Relaxed structures from a DFT study of Nb on Mo's site beside O on Se's site in free-standing monolayer 2H-MoSe2

They can include metastable forms and reference structures, such as a clean host or a free molecule. Learned potentials proposed many of the starting structures, and made any amorphous part.

A slab (Mo35NbOSe71, charge -2, net moment 1 μB), relaxed in r2SCAN+rVV10:
108
Lattice="19.822 0 0 -9.911 17.1663 0 0 0 19" pbc="T T F"
Se 0.003 1.944 7.68
Se 3.301 1.92 7.935
Se 16.526 1.92 7.931
Se -1.661 4.775 7.925
Se 1.666 4.775 7.927
Se -8.243 16.189 7.918
Se 8.248 16.189 7.916
Se 6.603 1.911 7.99
Se 9.912 1.91 8.005
Se 13.221 1.911 7.986
Se 4.962 4.773 7.983
Se 8.262 4.77 8.008
Se 11.563 4.77 8.006
Se 14.863 4.773 7.978
Se -3.305 7.63 7.985
Se 0.002 7.641 7.964
Se 3.309 7.629 7.987
Se 6.61 7.631 8.009
Se 9.913 7.629 8.013
Se 13.216 7.631 8.006
Se -4.953 10.487 8.001
Se -1.651 10.493 7.993
Se 1.654 10.492 7.993
Se 4.957 10.486 8.002
Se 8.26 10.488 8.008
Se 11.565 10.489 8.008
Se -6.604 13.345 7.988
Se -3.302 13.349 7.995
Se 3.304 13.348 7.993
Se 6.607 13.344 7.985
Se 9.913 13.343 7.985
Se 0.001 13.35 7.995
Se -4.944 16.208 7.968
Se -1.648 16.213 7.993
Se 1.649 16.212 7.991
Se 4.947 16.207 7.964
Nb 0.002 0.129 9.532
Mo -1.548 2.824 9.507
Mo 1.552 2.825 9.509
Mo 3.298 0.01 9.591
Mo 6.601 0 9.639
Mo 13.223 0 9.634
Mo 16.527 0.011 9.586
Mo 4.929 2.864 9.625
Mo 14.897 2.864 9.619
Mo -3.289 5.707 9.622
Mo 0.002 5.706 9.584
Mo 3.293 5.707 9.625
Mo -1.647 8.574 9.636
Mo 1.651 8.574 9.637
Mo 0.002 11.443 9.648
Mo -8.261 14.308 9.627
Mo -4.959 14.311 9.639
Mo -1.65 14.306 9.649
Mo 1.653 14.305 9.647
Mo 4.962 14.311 9.636
Mo 8.264 14.308 9.625
Mo 8.249 2.859 9.656
Mo 11.576 2.859 9.653
Mo 6.602 5.718 9.656
Mo 9.913 5.721 9.665
Mo 13.224 5.718 9.653
Mo -4.946 8.578 9.654
Mo 4.95 8.578 9.656
Mo 8.26 8.583 9.666
Mo 11.566 8.582 9.665
Mo -6.6 11.449 9.655
Mo -3.301 11.442 9.652
Mo 3.304 11.442 9.651
Mo 6.604 11.449 9.655
Mo 9.913 11.45 9.655
Mo 0.001 17.165 9.651
O 0.001 1.938 10.527
Se 3.193 1.918 11.227
Se 16.631 1.918 11.223
Se -1.605 4.685 11.231
Se 1.607 4.685 11.233
Se 6.571 1.907 11.293
Se 9.914 1.905 11.304
Se 13.256 1.907 11.288
Se 4.929 4.753 11.292
Se 8.253 4.763 11.313
Se 11.575 4.763 11.311
Se 14.897 4.752 11.287
Se -3.284 7.603 11.293
Se 0.001 7.589 11.273
Se 3.288 7.603 11.295
Se 6.599 7.625 11.314
Se 9.913 7.628 11.32
Se 13.228 7.624 11.311
Se -4.949 10.488 11.309
Se -1.647 10.479 11.299
Se 1.65 10.479 11.299
Se 4.952 10.489 11.309
Se 8.259 10.501 11.312
Se 11.566 10.5 11.312
Se -6.615 13.373 11.297
Se -3.31 13.358 11.3
Se 0.002 13.351 11.302
Se 3.313 13.359 11.298
Se 6.618 13.374 11.295
Se 9.912 13.377 11.29
Se -4.985 16.232 11.277
Se -1.659 16.216 11.3
Se 1.663 16.216 11.298
Se 4.987 16.233 11.272
Se -8.285 16.272 11.263
Se 8.286 16.272 11.26

A slab (Mo35NbOSe71, charge +1, net moment 2 μB), relaxed in HSE06:
108
Lattice="19.6876 0 0 -9.8438 17.05 0 0 0 19" pbc="T T F"
Se 0 1.939 7.694
Se 3.281 1.909 7.933
Se 16.408 1.908 7.933
Se -1.657 4.752 7.917
Se 1.658 4.75 7.918
Se 6.564 1.901 7.987
Se 9.843 1.898 8
Se 13.124 1.901 7.988
Se 4.931 4.74 7.973
Se 8.204 4.739 7.997
Se 11.484 4.739 7.998
Se 14.756 4.739 7.973
Se -3.284 7.582 7.975
Se 0 7.594 7.952
Se 3.284 7.583 7.974
Se 6.567 7.579 7.995
Se 9.844 7.575 8.006
Se 13.121 7.58 7.994
Se -4.921 10.413 7.996
Se -1.643 10.428 7.983
Se 1.644 10.427 7.983
Se 4.921 10.413 7.997
Se 8.202 10.417 8
Se 11.486 10.417 8
Se -6.543 13.245 7.977
Se 6.544 13.245 7.977
Se -3.275 13.264 7.992
Se 0 13.263 7.991
Se 3.275 13.264 7.993
Se 9.844 13.26 8.005
Se -8.184 16.083 7.962
Se -4.909 16.102 7.973
Se -1.638 16.108 7.99
Se 1.638 16.108 7.99
Se 4.908 16.101 7.973
Se 8.184 16.083 7.964
Mo -1.558 2.824 9.504
Mo 1.557 2.822 9.505
Mo 3.29 0.025 9.6
Mo 6.559 0.004 9.636
Mo 9.844 0 9.646
Mo 13.128 0.004 9.636
Mo 16.397 0.024 9.601
Nb 0.002 0.188 9.581
Mo 4.896 2.846 9.618
Mo 8.198 2.847 9.647
Mo 11.49 2.846 9.647
Mo 14.794 2.845 9.618
Mo -3.275 5.673 9.61
Mo 0.001 5.672 9.572
Mo 3.275 5.675 9.611
Mo 6.557 5.685 9.643
Mo 13.131 5.685 9.643
Mo -1.636 8.523 9.623
Mo 1.636 8.522 9.623
Mo 4.918 8.513 9.642
Mo 14.77 8.513 9.642
Mo -6.559 11.368 9.648
Mo -3.28 11.367 9.642
Mo 0 11.363 9.638
Mo 3.28 11.368 9.642
Mo 6.559 11.367 9.649
Mo -8.16 14.184 9.637
Mo -4.924 14.211 9.637
Mo -1.636 14.215 9.643
Mo 1.636 14.215 9.643
Mo 4.925 14.21 9.638
Mo 8.16 14.185 9.637
Mo 9.844 5.679 9.653
Mo 8.2 8.526 9.654
Mo 11.487 8.525 9.654
Mo 9.844 11.362 9.652
O -0.001 1.942 10.53
Se 3.176 1.922 11.229
Se 16.513 1.921 11.23
Se -1.6 4.672 11.219
Se 1.6 4.671 11.219
Se 6.533 1.902 11.283
Se 9.843 1.896 11.297
Se 13.155 1.902 11.283
Se 4.898 4.728 11.277
Se 8.194 4.737 11.301
Se 11.495 4.736 11.301
Se 14.79 4.728 11.277
Se 0 7.544 11.257
Se -3.262 7.555 11.277
Se 3.262 7.556 11.278
Se 6.555 7.573 11.3
Se 9.844 7.575 11.304
Se 13.133 7.573 11.301
Se -4.914 10.409 11.294
Se -1.638 10.409 11.287
Se 1.639 10.408 11.286
Se 4.914 10.409 11.294
Se 8.199 10.421 11.304
Se 11.489 10.421 11.304
Se -6.544 13.259 11.306
Se -3.279 13.267 11.291
Se 0 13.258 11.293
Se 3.279 13.267 11.291
Se 6.545 13.259 11.306
Se 9.844 13.277 11.28
Se -8.204 16.137 11.255
Se -4.938 16.122 11.277
Se -1.647 16.11 11.295
Se 1.647 16.11 11.295
Se 4.937 16.122 11.277
Se 8.204 16.138 11.254

A slab (Mo35NbOSe71, charge +1), relaxed in rev-vdW-DF2:
108
Lattice="19.8217 0 0 -9.9108 17.1661 0 0 0 19" pbc="T T F"
Se 0 1.941 7.671
Se 3.311 1.921 7.913
Se 16.511 1.92 7.912
Se -1.665 4.779 7.904
Se 1.665 4.779 7.904
Se 0 7.65 7.934
Se -8.243 16.191 7.943
Se 8.243 16.193 7.944
Se 6.606 1.911 7.968
Se 9.911 1.915 7.98
Se 13.215 1.911 7.968
Se 4.966 4.777 7.954
Se 8.263 4.769 7.977
Se 11.558 4.769 7.977
Se 14.856 4.777 7.954
Se -3.309 7.632 7.957
Se 3.309 7.632 7.957
Se 6.608 7.628 7.975
Se 9.911 7.63 7.986
Se 13.213 7.628 7.975
Se -4.956 10.489 7.978
Se -1.652 10.497 7.963
Se 1.651 10.497 7.963
Se 4.956 10.489 7.978
Se 8.263 10.487 7.981
Se 11.558 10.488 7.981
Se -6.588 13.334 7.957
Se 6.589 13.334 7.957
Se -3.301 13.352 7.971
Se 0 13.358 7.972
Se 3.3 13.351 7.971
Se 9.911 13.363 7.978
Se -4.938 16.215 7.954
Se -1.643 16.214 7.967
Se 1.643 16.215 7.966
Se 4.938 16.215 7.954
Mo -1.574 2.828 9.507
Mo 1.573 2.829 9.507
Mo 3.304 0.018 9.6
Mo 6.616 0 9.638
Mo 9.91 0.002 9.648
Mo 13.205 0 9.638
Mo 16.518 0.018 9.6
Nb 0.001 0.19 9.583
Mo 4.931 2.874 9.622
Mo 11.572 2.863 9.65
Mo 14.891 2.873 9.621
Mo -3.292 5.709 9.614
Mo 0 5.72 9.579
Mo 3.291 5.709 9.614
Mo 6.607 5.72 9.646
Mo 13.215 5.72 9.646
Mo -4.952 8.577 9.646
Mo -1.651 8.58 9.626
Mo 1.651 8.58 9.626
Mo 4.952 8.577 9.646
Mo -3.298 11.444 9.645
Mo 0 11.446 9.641
Mo 3.298 11.444 9.645
Mo -8.217 14.285 9.638
Mo -4.959 14.311 9.638
Mo -1.654 14.311 9.645
Mo 1.654 14.311 9.645
Mo 4.959 14.31 9.638
Mo 8.218 14.286 9.638
Mo 8.25 2.863 9.65
Mo 9.911 5.721 9.656
Mo 8.253 8.582 9.656
Mo 11.569 8.582 9.656
Mo 6.614 11.445 9.65
Mo 13.208 11.445 9.65
Mo 9.911 11.457 9.654
O -0.002 1.961 10.548
Se -1.607 4.698 11.242
Se 1.607 4.698 11.243
Se 3.205 1.933 11.253
Se 6.576 1.912 11.308
Se 9.911 1.912 11.321
Se 13.246 1.912 11.308
Se 16.616 1.933 11.253
Se 4.933 4.765 11.304
Se 8.253 4.766 11.327
Se 11.569 4.766 11.327
Se 14.889 4.765 11.303
Se -3.288 7.607 11.303
Se 0 7.602 11.285
Se 3.287 7.607 11.303
Se 6.597 7.623 11.326
Se 9.911 7.629 11.328
Se 13.225 7.623 11.326
Se -4.95 10.487 11.318
Se -1.646 10.479 11.312
Se 1.646 10.479 11.313
Se 4.95 10.487 11.318
Se 8.26 10.492 11.328
Se 11.562 10.492 11.328
Se -6.589 13.35 11.329
Se -3.306 13.356 11.316
Se 0 13.353 11.315
Se 3.306 13.355 11.316
Se 6.59 13.351 11.328
Se 9.911 13.38 11.308
Se -8.264 16.249 11.273
Se -4.967 16.236 11.297
Se -1.653 16.216 11.322
Se 1.652 16.217 11.322
Se 4.967 16.235 11.296
Se 8.265 16.25 11.272

A slab (Mo35NbOSe71, net moment 1 μB), relaxed in rev-vdW-DF2:
108
Lattice="19.8217 0 0 -9.9108 17.1661 0 0 0 19" pbc="T T F"
Se -0.001 1.946 7.67
Se 3.306 1.919 7.914
Se 16.516 1.919 7.914
Se -1.667 4.779 7.902
Se 1.666 4.779 7.902
Se 0 7.649 7.934
Se -8.243 16.192 7.934
Se 8.243 16.192 7.934
Se 6.606 1.911 7.969
Se 9.911 1.913 7.982
Se 13.216 1.912 7.97
Se 4.964 4.775 7.955
Se 8.262 4.77 7.981
Se 11.56 4.77 7.981
Se 14.857 4.775 7.955
Se -3.308 7.633 7.958
Se 3.308 7.633 7.958
Se 6.61 7.63 7.978
Se 9.911 7.629 7.989
Se 13.212 7.63 7.979
Se -4.956 10.489 7.979
Se -1.653 10.498 7.966
Se 1.653 10.498 7.966
Se 4.956 10.489 7.979
Se 8.261 10.488 7.984
Se 11.561 10.488 7.984
Se -6.594 13.338 7.963
Se 6.594 13.338 7.963
Se -3.3 13.352 7.973
Se 0 13.356 7.973
Se 3.3 13.353 7.974
Se 9.911 13.355 7.98
Se -4.94 16.212 7.953
Se -1.646 16.215 7.971
Se 1.646 16.215 7.971
Se 4.94 16.212 7.953
Mo -1.566 2.832 9.507
Mo 1.565 2.832 9.506
Mo 3.305 0.016 9.597
Mo 6.609 0.001 9.638
Mo 9.911 0.002 9.649
Mo 13.213 0.001 9.638
Mo 16.517 0.017 9.598
Nb 0 0.171 9.57
Mo 4.929 2.869 9.621
Mo 14.893 2.869 9.621
Mo -3.293 5.711 9.614
Mo 0 5.715 9.575
Mo 3.293 5.71 9.614
Mo 6.603 5.721 9.647
Mo 13.219 5.721 9.647
Mo -4.95 8.577 9.646
Mo -1.649 8.579 9.626
Mo 1.649 8.579 9.626
Mo 4.951 8.577 9.646
Mo -3.3 11.444 9.646
Mo 0 11.444 9.641
Mo 3.3 11.444 9.646
Mo -8.229 14.292 9.636
Mo -4.958 14.31 9.639
Mo -1.652 14.31 9.646
Mo 1.652 14.31 9.646
Mo 4.958 14.31 9.639
Mo 8.229 14.292 9.636
Mo 8.251 2.863 9.651
Mo 11.57 2.863 9.651
Mo 9.911 5.721 9.658
Mo 8.255 8.583 9.658
Mo 11.567 8.583 9.658
Mo -6.608 11.445 9.652
Mo 6.608 11.446 9.652
Mo 9.911 11.449 9.655
O -0.001 1.953 10.542
Se 3.2 1.929 11.249
Se 16.622 1.929 11.25
Se -1.608 4.699 11.241
Se 1.608 4.698 11.241
Se 6.574 1.912 11.306
Se 9.911 1.91 11.321
Se 13.247 1.912 11.307
Se 4.93 4.762 11.302
Se 8.251 4.766 11.326
Se 11.571 4.766 11.326
Se 14.892 4.762 11.302
Se -3.286 7.606 11.302
Se 0 7.597 11.282
Se 3.286 7.606 11.302
Se 6.597 7.624 11.325
Se 9.911 7.629 11.33
Se 13.225 7.624 11.325
Se -4.949 10.486 11.319
Se -1.648 10.479 11.311
Se 1.648 10.479 11.311
Se 4.949 10.486 11.319
Se 8.258 10.494 11.328
Se 11.564 10.494 11.329
Se -6.597 13.356 11.324
Se -3.306 13.357 11.316
Se 0 13.351 11.317
Se 3.306 13.357 11.316
Se 6.597 13.356 11.325
Se 9.911 13.376 11.307
Se -4.972 16.235 11.297
Se -1.656 16.218 11.319
Se 1.656 16.218 11.319
Se 4.972 16.234 11.297
Se -8.268 16.255 11.275
Se 8.268 16.256 11.275

A slab (Mo35NbOSe71, charge -1), relaxed in rev-vdW-DF2:
108
Lattice="19.8217 0 0 -9.9108 17.1661 0 0 0 19" pbc="T T F"
Se 0.002 1.944 7.67
Se 3.298 1.919 7.919
Se 16.526 1.919 7.914
Se -1.663 4.776 7.905
Se 1.665 4.777 7.908
Se 0.001 7.644 7.941
Se -8.243 16.19 7.902
Se -4.944 16.208 7.949
Se 4.944 16.208 7.944
Se 8.246 16.191 7.9
Se 6.603 1.911 7.97
Se 9.91 1.911 7.981
Se 13.218 1.911 7.965
Se 4.96 4.774 7.96
Se 8.259 4.77 7.984
Se 11.561 4.77 7.982
Se 14.862 4.774 7.955
Se -3.306 7.632 7.963
Se 3.306 7.631 7.965
Se 6.608 7.632 7.984
Se 9.91 7.631 7.989
Se 13.214 7.633 7.982
Se -4.955 10.489 7.979
Se -1.653 10.495 7.971
Se 1.652 10.494 7.97
Se 4.955 10.488 7.979
Se 8.258 10.49 7.984
Se 11.564 10.49 7.984
Se -6.605 13.345 7.968
Se -3.302 13.35 7.974
Se 3.301 13.349 7.971
Se 6.606 13.345 7.965
Se 9.912 13.346 7.965
Se -0.001 13.352 7.974
Se -1.649 16.213 7.973
Se 1.648 16.213 7.971
Nb 0.001 0.127 9.535
Mo -1.55 2.829 9.509
Mo 1.551 2.829 9.511
Mo 3.299 0.008 9.59
Mo 6.601 0 9.636
Mo 9.911 0 9.647
Mo 13.22 0 9.631
Mo 16.523 0.009 9.586
Mo 4.929 2.867 9.622
Mo 11.572 2.86 9.648
Mo 14.894 2.866 9.617
Mo -3.292 5.709 9.617
Mo 0 5.712 9.581
Mo 3.292 5.709 9.621
Mo 6.6 5.721 9.65
Mo 13.222 5.72 9.646
Mo -4.948 8.579 9.648
Mo -1.648 8.577 9.631
Mo 1.648 8.577 9.632
Mo 4.948 8.579 9.65
Mo -3.301 11.443 9.647
Mo 0 11.443 9.644
Mo 3.301 11.443 9.646
Mo 6.602 11.448 9.65
Mo -8.261 14.309 9.625
Mo -4.957 14.31 9.637
Mo -1.652 14.306 9.646
Mo 1.652 14.306 9.644
Mo 4.957 14.311 9.633
Mo 8.261 14.309 9.623
Mo 8.25 2.861 9.651
Mo 9.911 5.721 9.658
Mo 8.256 8.584 9.659
Mo 11.565 8.584 9.658
Mo -6.602 11.447 9.651
Mo 9.911 11.449 9.65
O 0 1.943 10.54
Se 3.194 1.918 11.242
Se 16.627 1.918 11.238
Se -1.608 4.691 11.247
Se 1.607 4.692 11.248
Se 6.571 1.909 11.306
Se 9.912 1.907 11.318
Se 13.252 1.908 11.301
Se 4.929 4.757 11.305
Se 8.25 4.765 11.325
Se 11.573 4.764 11.322
Se 14.893 4.756 11.3
Se -3.286 7.604 11.304
Se 0 7.594 11.287
Se 3.286 7.605 11.307
Se 6.597 7.626 11.325
Se 9.911 7.63 11.33
Se 13.225 7.625 11.323
Se -4.95 10.489 11.321
Se -1.649 10.479 11.312
Se 1.649 10.48 11.312
Se 4.95 10.49 11.321
Se 8.257 10.501 11.324
Se 11.564 10.5 11.325
Se -6.616 13.371 11.31
Se -3.31 13.357 11.315
Se 0.001 13.351 11.316
Se 3.31 13.358 11.312
Se 6.616 13.373 11.308
Se 9.91 13.377 11.304
Se -4.983 16.232 11.293
Se -1.66 16.216 11.314
Se 1.662 16.217 11.312
Se 4.984 16.232 11.288
Se -8.283 16.269 11.279
Se 8.283 16.27 11.275
